Computed values

When the dissociation step *CHCHCCO → *CHCHC + *CO on the (100) facet of Rh is calculated with harmonic transition-state theory on r²SCAN+rVV10//rev-vdW-DF2 (remark: the same calculation in rev-vdW-DF2 missed its lab check on barriers), the decadic logarithm of the forward rate coefficient in s⁻¹ at 200 °C is 8.1, the decadic logarithm of the forward rate coefficient in s⁻¹ at 300 °C is 9.0, the decadic logarithm of the forward rate coefficient in s⁻¹ at 400 °C is 9.6 and the log10 of the backward rate constant in site⁻¹ s⁻¹ at 300 °C and unit coverages is 2.3.
We ran harmonic transition-state theory on optB88-vdW//rev-vdW-DF2 on the reaction IrCp(CO)* → Ir(Cp)* + CO* on Ir(100) (remark: the same calculation in rev-vdW-DF2 missed its lab check on barriers; an adsorbate's ring lies on the surface, and has nearly left its metal; an earlier saddle may be higher) and found that its decadic logarithm of the forward rate coefficient in s⁻¹ at 200 °C is 7.8, its decadic logarithm of the forward rate coefficient in s⁻¹ at 300 °C is 8.5 and its decadic logarithm of the forward rate coefficient in s⁻¹ at 400 °C is 9.0.
We ran harmonic transition-state theory on optB88-vdW//rev-vdW-DF2 on the reaction Ru(C2H5)Cp(CO)2* → Ru(C2H5)(CO)2* + (Cp)* on Ru(0001) precovered with 5.0 C2H5 per nm² (1.59 nm² cell) (remark: the same calculation in rev-vdW-DF2 missed its lab check on clean surfaces' barriers; the layer rearranges into a higher form than its reference, and a lower one may exist; the search may have missed a lower arrangement of the layer; only an estimate, as no saddle converged; may be too fast, as any rise to the separated fragments isn't counted) and found that its decadic logarithm of the forward rate coefficient in s⁻¹ at 200 °C is -2.7, its decadic logarithm of the forward rate coefficient in s⁻¹ at 300 °C is 0.6, its decadic logarithm of the forward rate coefficient in s⁻¹ at 400 °C is 3.0 and its common logarithm of the reaction probability per surface collision from the gas phase at 300 °C, layer blocking not included is -8.8.
When the reaction Mo(Cp)* → Mo* + (Cp)* on Mo(110) is calculated with harmonic transition-state theory on RPBE//rev-vdW-DF2 (remark: an adsorbate's ring lies on the surface, and has nearly left its metal), the decadic logarithm of the forward rate coefficient in s⁻¹ at 200 °C is 11.4, the decadic logarithm of the forward rate coefficient in s⁻¹ at 300 °C is 11.6 and the decadic logarithm of the forward rate coefficient in s⁻¹ at 400 °C is 11.8.